DFT results

With r2SCAN with HSE06 band edges, we obtain for the lanthanum self-interstitial (La_i) in rhombohedral LaAlO3 (R-3c) a zero-phonon line for hole capture in charge state +2 of 3.97 eV, a Franck–Condon shift for hole capture at charge +2 of 0.36 eV, an average phonon energy ⟨ħω⟩ for hole trapping at a defect of charge +2 of 80 meV, a lower bound on the electron–phonon coupling strength (Huang–Rhys S) for hole capture at defect charge +2 of 4.5, a classical energy barrier for hole capture by multiphonon emission at charge +2 of 9.20 eV and an emission peak energy for radiative hole capture in charge state +2 of 3.62 eV.

With r2SCAN with HSE06 band edges, we obtain for a vacancy on the antimony sublattice (VSb) in double perovskite Sr2YSbO6 (remark: further charges may be stable) a zero-phonon line (ZPL) for electron capture at q = -1 of 2.99 eV, a relaxation energy for electron capture in charge state -1 of 3.11 eV, a mean energy of the phonons coupled to electron capture by a center of charge -1 of 37 meV, a lower limit of the Huang-Rhys parameter for electron capture at q = -1 of 84.8 and a classical CC-diagram barrier to nonradiative electron trapping by a defect of charge -1 of 0.00 eV.

With r2SCAN with HSE06 band edges, we obtain for interstitial H in O3-NaRhO2 (R-3m) a zero-phonon line for hole capture in charge state 0 of 1.78 eV, a Franck–Condon shift for hole capture at charge 0 of 0.99 eV, an emission peak energy for radiative hole capture in charge state 0 of 0.78 eV and a 300 K emission peak width (FWHM) for capture of a VBM hole by the 0 charge state of 0.68 eV.

With r2SCAN with HSE06 band edges, we obtain for Si on Mg's site in chalcopyrite MgSiP2 (I-42d) (remark: further charges may be stable) a zero-phonon line for hole capture in charge state +1 of 1.27 eV, a Franck–Condon shift for hole capture at charge +1 of 0.36 eV, an average phonon energy ⟨ħω⟩ for hole trapping at a defect of charge +1 of 36 meV, a lower bound on the electron–phonon coupling strength (Huang–Rhys S) for hole capture at defect charge +1 of 9.8, a classical energy barrier for hole capture by multiphonon emission at charge +1 of 0.59 eV and an emission peak energy for radiative hole capture in charge state +1 of 0.91 eV.

Calculations on O vacancy in baddeleyite-type TiO2 (P21/c) (site 4e at 0.44 0.18 0.65) with r2SCAN with HSE06 band edges (remark: further charges may be stable) yield a zero-phonon line for hole capture in charge state +1 of 2.88 eV, a Franck–Condon shift for hole capture at charge +1 of 0.39 eV, an average phonon energy ⟨ħω⟩ for hole trapping at a defect of charge +1 of 71 meV, a lower bound on the electron–phonon coupling strength (Huang–Rhys S) for hole capture at defect charge +1 of 5.6, a classical energy barrier for hole capture by multiphonon emission at charge +1 of 3.94 eV and an emission peak energy for radiative hole capture in charge state +1 of 2.49 eV.

Calculations on a rhenium-on-tungsten substitution (ReW) in ordered W0.5Mo0.5Se2 (P-6m2) with r2SCAN+rVV10 with HSE06 band edges yield a zero-phonon line for hole capture in charge state 0 of 1.07 eV, a Franck–Condon shift for hole capture at charge 0 of 0.20 eV, an average phonon energy ⟨ħω⟩ for hole trapping at a defect of charge 0 of 16 meV, a lower bound on the electron–phonon coupling strength (Huang–Rhys S) for hole capture at defect charge 0 of 12.1, a classical energy barrier for hole capture by multiphonon emission at charge 0 of 0.95 eV and an emission peak energy for radiative hole capture in charge state 0 of 0.87 eV.

With r2SCAN+rVV10 with HSE06 band edges, we obtain for Cd on Te's site in MgCd4Te5 (I-4m2) (site 2c at 0 0.5 0.25) (remark: further charges may be stable) a zero-phonon line (ZPL) for electron capture at q = +1 of 0.94 eV, a relaxation energy for electron capture in charge state +1 of 0.75 eV, a mean energy of the phonons coupled to electron capture by a center of charge +1 of 7 meV, a lower limit of the Huang-Rhys parameter for electron capture at q = +1 of 102.1 and a classical CC-diagram barrier to nonradiative electron trapping by a defect of charge +1 of 0.01 eV.

With r2SCAN with HSE06 band edges, we obtain for the gallium self-interstitial (Ga_i) in CuAu-ordered In0.5Ga0.5P (P-4m2) (remark: further charges may be stable) a zero-phonon line (ZPL) for electron capture at q = +2 of 1.18 eV, a relaxation energy for electron capture in charge state +2 of 0.12 eV, a luminescence peak if a centre of charge +2 captures an electron radiatively of 1.05 eV and a photoluminescence linewidth at 300 K for recombination of a conduction-band electron with the defect in charge state +2 of 0.19 eV.

With r2SCAN+rVV10 with HSE06 band edges, we obtain for the tellurium self-interstitial (Te_i) in ordered Mg0.5Cd0.5Te (Pmc21) (remark: further charges may be stable) a zero-phonon line (ZPL) for electron capture at q = +1 of 1.93 eV, a relaxation energy for electron capture in charge state +1 of 0.26 eV, a mean energy of the phonons coupled to electron capture by a center of charge +1 of 19 meV, a lower limit of the Huang-Rhys parameter for electron capture at q = +1 of 14.0, a classical CC-diagram barrier to nonradiative electron trapping by a defect of charge +1 of 2.65 eV and a luminescence peak if a centre of charge +1 captures an electron radiatively of 1.67 eV.

Calculations on N on O's site in ZnAl10O16 (R3m) (site 9b at 0.15 0.85 0.27) with r2SCAN with HSE06 band edges (remark: further charges may be stable) yield a zero-phonon line (ZPL) for electron capture at q = 0 of 4.37 eV, a relaxation energy for electron capture in charge state 0 of 1.52 eV, a mean energy of the phonons coupled to electron capture by a center of charge 0 of 77 meV, a lower limit of the Huang-Rhys parameter for electron capture at q = 0 of 19.7, a classical CC-diagram barrier to nonradiative electron trapping by a defect of charge 0 of 1.33 eV and a luminescence peak if a centre of charge 0 captures an electron radiatively of 2.85 eV.

Calculations on interstitial O in beta-Ga2O3 (C2/m) with HSE06 (remark: further charges may be stable) yield a zero-phonon line (ZPL) for electron capture at q = +1 of 2.99 eV, a relaxation energy for electron capture in charge state +1 of 1.93 eV, a mean energy of the phonons coupled to electron capture by a center of charge +1 of 67 meV, a lower limit of the Huang-Rhys parameter for electron capture at q = +1 of 28.9, a classical CC-diagram barrier to nonradiative electron trapping by a defect of charge +1 of 0.15 eV and a luminescence peak if a centre of charge +1 captures an electron radiatively of 1.06 eV.

With r2SCAN+rVV10 with HSE06 band edges, we obtain for Se vacancy in AgGa2AsSe2 (I-4m2) a zero-phonon line for hole capture in charge state -1 of 0.63 eV, a Franck–Condon shift for hole capture at charge -1 of 0.20 eV, an average phonon energy ⟨ħω⟩ for hole trapping at a defect of charge -1 of 20 meV, a lower bound on the electron–phonon coupling strength (Huang–Rhys S) for hole capture at defect charge -1 of 9.8, a classical energy barrier for hole capture by multiphonon emission at charge -1 of 0.24 eV and an emission peak energy for radiative hole capture in charge state -1 of 0.44 eV.

With r2SCAN with HSE06 band edges, we obtain for interstitial H in Mg2SnGeP4 (I-4) a zero-phonon line (ZPL) for electron capture at q = 0 of 1.20 eV and a relaxation energy for electron capture in charge state 0 of 0.87 eV.

With r2SCAN with HSE06 band edges, we obtain for a vacancy on the oxygen sublattice (VO) in Tm3B5O12 (Pmna) (Wyck. 4h, x/a = 0, y/b = 0.24, z/c = 0.93) (remark: further charges may be stable) a zero-phonon line for hole capture in charge state 0 of 4.26 eV, a Franck–Condon shift for hole capture at charge 0 of 1.63 eV, an average phonon energy ⟨ħω⟩ for hole trapping at a defect of charge 0 of 89 meV, a lower bound on the electron–phonon coupling strength (Huang–Rhys S) for hole capture at defect charge 0 of 18.4, a classical energy barrier for hole capture by multiphonon emission at charge 0 of 1.06 eV and an emission peak energy for radiative hole capture in charge state 0 of 2.63 eV.

Calculations on a magnesium-on-aluminum substitution (MgAl) in BaAl4O7 (Pnma) (on the 8d position, fractional coordinates 0.16, 0.0, 0.8) with r2SCAN with HSE06 band edges (remark: further charges may be stable) yield a zero-phonon line (ZPL) for electron capture at q = 0 of 4.17 eV, a relaxation energy for electron capture in charge state 0 of 1.63 eV, a mean energy of the phonons coupled to electron capture by a center of charge 0 of 57 meV, a classical CC-diagram barrier to nonradiative electron trapping by a defect of charge 0 of 0.99 eV, a luminescence peak if a centre of charge 0 captures an electron radiatively of 2.54 eV and a photoluminescence linewidth at 300 K for recombination of a conduction-band electron with the defect in charge state 0 of 0.80 eV.

Calculations on an oxygen-on-phosphorus substitution (OP) in monoclinic GeP (C2/m) (Wyckoff site 4i, x = 0.34, y = 0, z = 0.32) with r2SCAN+rVV10 with HSE06 band edges (remark: further charges may be stable) yield a zero-phonon line (ZPL) for electron capture at q = +1 of 0.81 eV, a relaxation energy for electron capture in charge state +1 of 0.09 eV, a luminescence peak if a centre of charge +1 captures an electron radiatively of 0.72 eV and a photoluminescence linewidth at 300 K for recombination of a conduction-band electron with the defect in charge state +1 of 0.16 eV.

Calculations on the chlorine self-interstitial (Cl_i) in NdOCl (P4/nmm) with r2SCAN with HSE06 band edges yield a zero-phonon line (ZPL) for electron capture at q = 0 of 4.69 eV, a relaxation energy for electron capture in charge state 0 of 2.16 eV, a luminescence peak if a centre of charge 0 captures an electron radiatively of 2.53 eV and a photoluminescence linewidth at 300 K for recombination of a conduction-band electron with the defect in charge state 0 of 0.83 eV.

With r2SCAN with HSE06 band edges, we obtain for a nickel-on-scandium substitution (NiSc) in Y3ScO6 (Ia-3) a zero-phonon line (ZPL) for electron capture at q = 0 of 3.59 eV, a relaxation energy for electron capture in charge state 0 of 1.21 eV, a mean energy of the phonons coupled to electron capture by a center of charge 0 of 59 meV, a lower limit of the Huang-Rhys parameter for electron capture at q = 0 of 20.3, a classical CC-diagram barrier to nonradiative electron trapping by a defect of charge 0 of 1.17 eV and a luminescence peak if a centre of charge 0 captures an electron radiatively of 2.38 eV.

Calculations on a fluorine-on-oxygen substitution (FO) in double perovskite Ba2ZnMoO6 with r2SCAN with HSE06 band edges (remark: further charges may be stable) yield a zero-phonon line for hole capture in charge state 0 of 2.91 eV, a Franck–Condon shift for hole capture at charge 0 of 0.88 eV, an average phonon energy ⟨ħω⟩ for hole trapping at a defect of charge 0 of 71 meV, a lower bound on the electron–phonon coupling strength (Huang–Rhys S) for hole capture at defect charge 0 of 12.4, a classical energy barrier for hole capture by multiphonon emission at charge 0 of 1.16 eV and an emission peak energy for radiative hole capture in charge state 0 of 2.02 eV.

With HSE06, we obtain for a nickel-on-aluminum substitution (NiAl) in wurtzite AlN (P63mc) a zero-phonon line (ZPL) for electron capture at q = 0 of 3.42 eV, a relaxation energy for electron capture in charge state 0 of 0.69 eV, a mean energy of the phonons coupled to electron capture by a center of charge 0 of 90 meV, a lower limit of the Huang-Rhys parameter for electron capture at q = 0 of 7.7, a classical CC-diagram barrier to nonradiative electron trapping by a defect of charge 0 of 2.67 eV and a luminescence peak if a centre of charge 0 captures an electron radiatively of 2.72 eV.

With DD-RSH-CAM, we obtain for Gd on Ta's site in B-Ta2O5 (C2/c) (remark: further charges may be stable) a zero-phonon line (ZPL) for electron capture at q = -1 of 3.57 eV, a relaxation energy for electron capture in charge state -1 of 1.79 eV, a mean energy of the phonons coupled to electron capture by a center of charge -1 of 51 meV, a lower limit of the Huang-Rhys parameter for electron capture at q = -1 of 35.2, a classical CC-diagram barrier to nonradiative electron trapping by a defect of charge -1 of 0.44 eV and a luminescence peak if a centre of charge -1 captures an electron radiatively of 1.77 eV.

With HSE06, we obtain for interstitial phosphorus (P_i) in α-Si3N4 (P31c) (remark: further charges may be stable) a zero-phonon line for hole capture in charge state -1 of 3.39 eV, a Franck–Condon shift for hole capture at charge -1 of 1.21 eV, an average phonon energy ⟨ħω⟩ for hole trapping at a defect of charge -1 of 65 meV, a lower bound on the electron–phonon coupling strength (Huang–Rhys S) for hole capture at defect charge -1 of 18.6, a classical energy barrier for hole capture by multiphonon emission at charge -1 of 0.97 eV and an emission peak energy for radiative hole capture in charge state -1 of 2.17 eV.

Calculations on interstitial Sb in SrZn2Sb2 (P-3m1) with r2SCAN+rVV10 with HSE06 band edges (remark: further charges may be stable) yield a zero-phonon line (ZPL) for electron capture at q = +1 of 0.21 eV and a relaxation energy for electron capture in charge state +1 of 0.35 eV.

With r2SCAN with HSE06 band edges, we obtain for S vacancy in Sc2SeS2 (Immm) (remark: further charges may be stable) a zero-phonon line for hole capture in charge state +1 of 1.55 eV, a Franck–Condon shift for hole capture at charge +1 of 0.52 eV, an average phonon energy ⟨ħω⟩ for hole trapping at a defect of charge +1 of 30 meV, a lower bound on the electron–phonon coupling strength (Huang–Rhys S) for hole capture at defect charge +1 of 17.4, a classical energy barrier for hole capture by multiphonon emission at charge +1 of 0.51 eV and an emission peak energy for radiative hole capture in charge state +1 of 1.03 eV.